First-principles data

LAK on r2SCAN geometries run on heavily doped Ge (Fd-3m) with Te substituting for 1.85% of the host atoms (8.1×10²⁰ cm⁻³), periodically doped with neutral impurities, r2SCAN cell parameters from before doping, excluding SOC, CB edge read at the L point (remark: the same calculation in HSE06 missed its lab check) finished: calculated change in the gap between the host-like VBM and CBM on doping = -0.090 eV
DFT-r2SCAN run on W-substituted SnO2 (P42/mnm, 2.08% of the Sn sublattice, dopant concentration 5.7×10²⁰ cm⁻³), periodically doped with neutral impurities, r2SCAN cell parameters from before doping, excluding SOC (remark: the same calculation in HSE06 missed its lab check) finished: calculated change in the gap between the host-like VBM and CBM on doping = 0.060 eV
TASK on r2SCAN geometries run on heavily silicon-doped GaN (P63mc, 2.78% of the gallium replaced, 1.2×10²¹ dopant atoms/cm³), periodically doped with neutral impurities, r2SCAN cell parameters from before doping, excluding SOC (remark: the same calculation in HSE06 missed its lab check) finished: calculated change in the gap between the host-like VBM and CBM on doping = -0.036 eV
TASK on r2SCAN geometries run on Ce-substituted SnO2 (P42/mnm, 3.12% of the Sn sublattice, dopant concentration 8.6×10²⁰ cm⁻³), periodically doped with neutral impurities, r2SCAN cell parameters from before doping, excluding SOC (remark: the same calculation in HSE06 missed its lab check; other states lie between the host-like edges) finished: calculated change in the gap between the host-like VBM and CBM on doping = 0.193 eV
LAK on r2SCAN geometries run on P-doped 4H-SiC (P6₃mc, 1.0×10²¹ cm⁻³, 2.08% of C sites substituted), ordered neutral h-site dopants, 4 Si neighbors, undoped-host lattice (r2SCAN), site sym. 3m, w/o SOC (remark: the same calculation in HSE06 missed its lab check; another form is close in energy, and other methods may prefer it) finished: calculated change in the gap between the host-like VBM and CBM on doping = -0.115 eV
TASK on r2SCAN geometries run on GaN (P63mc) with Sn on 2.08% of the Ga sites (9.2×10²⁰ cm⁻³), periodic array of neutral dopants, at the undoped r2SCAN lattice, no spin-orbit coupling (remark: the same calculation in HSE06 missed its lab check) finished: calculated change in the gap between the host-like VBM and CBM on doping = -0.129 eV
TASK on r2SCAN geometries run on Ge-doped InP (F-43m, 6.25% of P sites substituted, 1.2×10²¹ cm⁻³), neutral dopants in a periodic supercell, lattice constants fixed at the undoped r2SCAN+rVV10 values, without SOC (remark: the same calculation in HSE06 missed its lab check) finished: calculated change in the gap between the host-like VBM and CBM on doping = -0.171 eV
DFT-r2SCAN run on C-doped GaAs (F-43m, 6.25% of As sites substituted, 1.4×10²¹ cm⁻³), periodically doped with neutral impurities, r2SCAN cell parameters from before doping, excluding SOC (remark: the same calculation in HSE06 missed its lab check) finished: calculated change in the gap between the host-like VBM and CBM on doping = -0.232 eV
HSE06 on r2SCAN+rVV10 geometries run on substitutionally doped 2H-MoSe2 (P63/mmc, Ta on Mo, site fraction 12.5%, N_Ta = 2.0×10²¹ cm⁻³), bulk layered structure, periodically repeated neutral impurities, r2SCAN+rVV10 lattice of the pure host, spin-orbit coupling not included (remark: this method missed its lab check) finished: calculated change in the gap between the host-like VBM and CBM on doping = -0.148 eV
LAK on r2SCAN geometries run on Zn-doped InAs (F-43m, 6.6×10²⁰ cm⁻³, 3.7% of In sites substituted), neutral dopants in a periodic supercell, lattice constants fixed at the undoped r2SCAN+rVV10 values, without SOC (remark: the same calculation in HSE06 missed its lab check) finished: calculated change in the gap between the host-like VBM and CBM on doping = -0.008 eV